Simulation summary

Formula & Case & Theory & Remark & Result \\
\hline
wurtzite AlN with 16.7% B on the cation sublattice & relaxed lattice parameters and positions (zero stress), one Al$_{40}$B$_{8}$N$_{48}$ SQS, no configurational averaging & r²SCAN+rVV10 & this method missed its lab check & high-frequency relative permittivity ε$_{∞}$ perpendicular to c 4.34; ε∞ (E ∥ c) 4.52 \\
free-standing ($\bar{1}$11) slab of monoclinic (P21/c) HfO$_{2}$ with 5 cation layers & HCl adsorbed on both faces, 3 per 44 Å² on each & r²SCAN+rVV10 & not checked against measurements & ⟨d$_{bond}$⟩ in cation layer 1 from the surface (both faces averaged) 2.166 angstrom; ⟨d$_{bond}$⟩ in cation layer 2 from the surface (both faces averaged) 2.122 angstrom; ⟨d$_{bond}$⟩ in cation layer 3 from the surface (both faces averaged) 2.124 angstrom \\
the reaction CF* → C* + F* on Co(0001) & - & rev-vdW-DF2 & not checked against measurements & ΔE of reaction with adsorbates at infinite separation -0.19 eV \\
gaseous IrMeCl3⁻ & singlet, anion of: trichloro(methyl)iridium & ωB97X-D3(BJ) & a ground state's spin is unsure & d(Ir–C) 1.996 angstrom; minimum center–ligand bond length r(Ir–Cl) 2.232 angstrom; longest center-to-ligand Ir–Cl distance 2.328 angstrom; smallest C–Ir–Cl valence angle 92 °; θ$_{max}$(C–Ir–Cl) 106 °; Cl-Ir-Cl bond angle (min.) 95 ° \\
GaN (gallium nitride) & interstitial O, charge 0, Cs symmetry, local vibrational mode: the 2nd highest of 3, in a phonon gap & PBEsol at r²SCAN's lattice & its lab check passed, but had no case like this & harmonic wavenumber ν̃ 430 cm⁻¹ \\
gas-phase dissociative electron attachment e⁻ + La(tBu)Cl2 → LaCl2⁻ + tBu & - & r²SCAN-D4//ωB97X-D3(BJ) & not checked against measurements & thermochemical threshold at 0 K 1.07 eV \\
S at the coincidence interface of Cu(111) with Ti-terminated TiN(111) & one solute atom per 0.66 nm², matched at 4:3 surface cells, rotated by 30°, TiN strained by -2.4% and -2.4% & r2SCAN & this method missed its lab check; an idealized interface, with no sites tried inside the TiN; the conductor would break within itself first & change in ideal work of separation per segregant atom, Rice-Wang thermodynamic model, segregant on the TiN fracture surface (negative if embrittling) -3.16 eV; W$_{sep}$(segregated) − W$_{sep}$(clean) per unit area, solute on the TiN fracture surface -0.76 J m⁻² \\
In$_{2}$O$_{3}$ (Ia-3) doped on In sites at an atomic ratio Hf/(Hf + In) = 6.25% (1.9×10²¹ cm⁻³) & r2SCAN cell dimensions of the dopant-free crystal, periodic neutral dopants on 6-coordinate sites with O ligands, local point group 2, spin-orbit effects excluded & r2SCAN & not checked against measurements; another form is close in energy, and other methods may prefer it & Fermi level position above the CBM (pristine host, same electron density, compensating jellium) 1.702 eV \\
Si self-diffusion along the Σ9 (221)[1-10] symmetric tilt grain boundary in diamond-cubic Si & charge 0 & HSE06 & not checked against measurements; a lower path may exist & E$_{m}$ of the Si self-interstitial along [1$\bar{1}$0] 0.49 eV; E$_{m}$ of the Si self-interstitial along [11$\bar{4}$] 1.30 eV \\
EI fragmentation pathway WF + e⁻ → W⁺ + F + 2e⁻ (gas phase) & - & PBE0-D3(BJ)//ωB97X-D3(BJ) & not checked against measurements; includes a large, rough spin-orbit shift & thermochemical threshold at 0 K 13.07 eV \\
HCOOH precursor or reactant on an unpassivated monoclinic ZrO$_{2}$($\bar{1}$11) surface & coverage 0.75 × 10¹⁴ cm⁻², molecular state & HSE06-D3//r²SCAN+rVV10 & at best metastable, as a reacted form is lower in r2SCAN+rVV10 & adsorption energy, negative when adsorption is favourable -1.61 eV \\
amorphous Al2O3 with 7.2 OH per nm² & C atom (in C12H31N4W; bonded to 3 H and N; 0.9 Å above the adsorbate-free surface's top heavy atom) of reacted W(NtBu)2(NMe2)2 (turned into C12H31N4W (with H from the slab, on O)), coverage 0.45 per nm² & r²SCAN on r²SCAN+rVV10 geometries & one small patch, and a learned potential made the glass; the surface is metastable, as it has a lower form; other products may be lower & Q$_{Bader}$ of C (ground state) 0.26 e; C Bader charge (core-hole state, incl. hole charge) -0.80 e; core-hole-induced increase in the adsorbate's Bader electron count (overestimates CT) 0.08 \\